First-principles data

With DFT-PBEsol, we obtain for the band of the O-H stretch of OH bonded to Hf and Si (one mode per cell) at the reacting site before the step Hf-O-H* + Zr(NMe2)4 → Hf-O-Zr(NMe2)3* + HNMe2 (earlier: HfCl4 binds at O-H and loses Cl as HCl, then H2O replaces the grafted group's Cl with OH, releasing HCl (three times)) on (101) surface of α-cristobalite SiO$_{2}$ with 4.9 Q³ silanols/nm² (1.6 nm² supercell) an average bond length for the stretching mode of 0.982 angstrom.